[HSE] ordered Hf₀.₅Zr₀.₅O₂ (#7), Si–Ga complex (Si_Hf–Ga_Hf), polar orthorhombic phase, Hf and Zr in alternate (001) planes, charge 0, spin 1/2, about C1 symmetry, nucleus: O with 1 Ga at 1.89 Å, 1 Zr at 2.15 Å and 1 Hf at 2.22 Å, 2.99 Å from the atom with the most spin (remark: a lower, rearranged state exists): principal ¹⁷O hyperfine value (smallest in size) = -0.24 MHz, principal ¹⁷O hyperfine value (middle in size) = -0.31 MHz, principal ¹⁷O hyperfine value (largest in size) = -9.32 MHz, core-polarization part of the isotropic ¹⁷O hyperfine coupling = 2.33 MHz
[HSE] zincite (ZnO), Li–Cu complex (Li_Zn–Cu_Zn), charge 0, spin 1, about Cs symmetry, nucleus: O with 1 Cu at 1.92 Å and 3 Zn at 1.98 to 2.00 Å, 1.92 Å from the atom with the most spin: principal ¹⁷O hyperfine value (smallest in size) = 3.43 MHz, principal ¹⁷O hyperfine value (middle in size) = -7.71 MHz, principal ¹⁷O hyperfine value (largest in size) = -9.19 MHz, core-polarization part of the isotropic ¹⁷O hyperfine coupling = 6.88 MHz
[HSE] beta-Ga₂O₃ (#12), vacancy–Ca complex (V_O–Ca_Ga), charge +3, spin 1, on the Ga site with 4 O at a mean 1.84 Å and the O site with 3 Ga at a mean 1.91 Å, about C1 symmetry, nucleus: O with 3 Ga at 1.84 to 1.98 Å, 2.55 Å from the atom with the most spin: principal ¹⁷O hyperfine value (smallest in size) = -3.70 MHz, principal ¹⁷O hyperfine value (middle in size) = -3.82 MHz, principal ¹⁷O hyperfine value (largest in size) = -35.2 MHz, core-polarization part of the isotropic ¹⁷O hyperfine coupling = 8.84 MHz
[HSE] monoclinic HfO₂, Os at the Hf position (Os_Hf), charge +2, spin 1, about C1 symmetry, nucleus: O with 1 Os at 2.02 Å and 3 Hf at 2.23 to 2.35 Å, 2.02 Å from the atom with the most spin: principal ¹⁷O hyperfine value (smallest in size) = -4.19 MHz, principal ¹⁷O hyperfine value (middle in size) = 5.18 MHz, principal ¹⁷O hyperfine value (largest in size) = -13.7 MHz, core-polarization part of the isotropic ¹⁷O hyperfine coupling = 4.88 MHz